Computed values

In experiments on unstrained Si (phase not stated), the electron mass is 0.19 m_e (lowest value of the anisotropic mass). Calculations on hexagonal diamond Si (+4.5% biaxial strain in the (0001) plane) with rSCAN (remark: doubtful) yield an average electron effective mass of 0.15 m_0.

With LDA, we obtain for cubic MgSrGe (space group F-43m, #216) (on the lattice of CaMgGe) an average electron effective mass of 0.44 m_0.

With GLLB-SC, we obtain for a 2D sheet of WS₂ (+1% biaxial strain in its plane) an average electron effective mass of 0.29 m_0.

Calculations on a 2D sheet of InI (+0.5% uniaxial strain in its plane, at right angles to a shortest lattice vector) with PBE (remark: doubtful) yield an average electron effective mass of 0.24 m_0.

Calculations on rhombohedral In₈TeSSe₆ (space group R3m, #160) (-1% biaxial strain in the (0001) plane) with r2SCAN+D3(BJ) yield an average electron effective mass of 0.13 m_0.

Calculations on Ge2SiN4 (space group Cc) (-1.5% biaxial strain in the (001) plane) with r2SCAN yield an average electron effective mass of 0.31 m_0.

Calculations on HgMg2SeTe2 (space group Imm2) with PBEsol yield an average electron effective mass of 0.11 m_0.

Calculations on tetragonal WSe₃ (space group P4/ncc, #130) (-0.5% biaxial strain in the (001) plane) with r2SCAN+D3(BJ) yield an average electron effective mass of 0.35 m_0.

With PBEsol, we obtain for orthorhombic AlBAs₂ (space group I2₁2₁2₁, #24) an average electron effective mass of 0.34 m_0.

Calculations on monoclinic Li₂AsPS₆ (space group Cm, #8) (+3% biaxial strain in the (100) plane) with PBE yield an average electron effective mass of 2.09 m_0.

Calculations on orthorhombic K₂TeOF₄ (space group Cmcm, #63) (at 1.5 GPa) with PBEsol yield an average electron effective mass of 1.64 m_0.

Calculations on monoclinic VNbTa₂O₁₀ (space group Pm, #6) (-2.4% biaxial strain in the (001) plane, other dimensions held) with PBE yield an average electron effective mass of 1.46 m_0.

Calculations on a 2D sheet of In₂SeS (+4% uniaxial strain in its plane, at right angles to a shortest lattice vector, other dimensions held) with PBEsol+D3 yield an average electron effective mass of 0.19 m_0.

With LDA, we obtain for tetragonal ZrHf₃O₈ (space group P-4m2, #115) (+2.4% biaxial strain in the (001) plane) an average electron effective mass of 0.80 m_0.

With PBE, we obtain for trigonal MgCd₃Se₃Te (space group P3m1, #156) an average electron effective mass of 0.09 m_0.

With LDA, we obtain for trigonal CdMg₂O₃ (space group P-3m1, #164) (on the lattice of Mg2ZnO3) an average electron effective mass of 0.33 m_0.